* rhombohedral In2O3: PBEsol density ρ 7.253 g/cc, ⟨dNN⟩ 2.129 Å, unit-cell parameter a 5.507 Å, lattice parameter c 14.52 Å, ⟨dNN⟩ (In site, 6-fold coordination) 2.192 Å [measured: density = 7.311 g/cm³ (hexagonal), a = 5.487, c = 14.51 Å (α, corundum)]
* WReS3Se (P3m1): PBE+D3(BJ) density ρ 8.549 g/cc, ⟨dNN⟩ 2.435 Å, unit-cell parameter a 3.157 Å, lattice parameter c 24.54 Å, ⟨dNN⟩ (Re site, 6-fold coordination) 2.466 Å
* GaAl4 (I4/mmm): PBE density ρ 3.510 g/cc, ⟨dNN⟩ 2.854 Å, unit-cell parameter a 2.898 Å, lattice parameter c 20.01 Å, ⟨dNN⟩ (Ga site, 12-fold coordination) 2.896 Å
* GaAl (Pm-3m): PBE density ρ 4.497 g/cc, ⟨dNN⟩ 2.852 Å, unit-cell parameter a 3.293 Å, minimum nearest-neighbour distance for Ga 2.852 Å
* layered LiCoO2: PBEsol density ρ 5.149 g/cc, ⟨dNN⟩ 1.951 Å, unit-cell parameter a 2.815 Å, lattice parameter c 13.80 Å, ⟨dNN⟩ (Li site, 6-fold coordination) 2.082 Å [measured: density = 5.2 g/cm³ (α-NaFeO2 type, theoretical (fully dense) value), a = 2.82, c = 14.06 Å (layered)]
* VNbO4 (I-4m2), ferromagnetic (110) sheets with alternating magnetization: PBEsol density ρ 4.902 g/cc, ⟨dNN⟩ 1.971 Å
* Zn3Se2Te (Imm2): PBE density ρ 5.255 g/cc, ⟨dNN⟩ 2.511 Å, unit-cell parameter a 4.162 Å, unit-cell edge length b 12.47 Å, lattice parameter c 5.864 Å, ⟨dNN⟩ (Zn site, 4-fold coordination) 2.547 Å
* Pb3MgNb2O9 (P-3m1): PBE density ρ 7.991 g/cc, ⟨dNN⟩ 2.131 Å, unit-cell parameter a 5.751 Å, lattice parameter c 7.078 Å, ⟨dNN⟩ (Pb site, 12-fold coordination) 2.883 Å [measured: Pb3MgNb2O9 (perovskite, Pm-3m): density = 8.12 g/cm³ (theoretical density)]